At the r²SCAN level, RuMnTa2 in P4/mmm, No. 123 shows an avg. Bader charge (Ta) of 0.98 e, an avg. Bader charge (Mn) of -0.52 e and an avg. Bader charge (Ru) of -1.45 e.

According to r²SCAN, Pd6CoMg in P4/mmm, No. 123 has an avg. Bader charge (Mg) of 1.62 e, an avg. Bader charge (Co) of 0.60 e and an avg. Bader charge (Pd) of -0.37 e.

According to r2SCAN+U, CsBaPuBr6 in P-31c has an avg. Bader charge (Cs) of 0.88 e, an avg. Bader charge (Ba) of 1.58 e, an avg. Bader charge (Pu) of 1.96 e and an avg. Bader charge (Br) of -0.74 e.

According to r²SCAN, NbVGa2 in P4/mmm has an avg. Bader charge (Nb) of 0.48 e, an avg. Bader charge (V) of 0.69 e and an avg. Bader charge (Ga) of -0.59 e.